First-principles data

At the vdW-DF2 level, Ir5Sc4Y [P4/mmm] (remark: doubtful: it includes the strain energy of another functional's geometry) shows a formation enthalpy of -1.08 eV atom⁻¹.
According to MACE-MPA-0+D3(BJ) (machine-learned potential), SnTiBa2O6 [Pmm2] has a formation enthalpy of -2.88 eV atom⁻¹.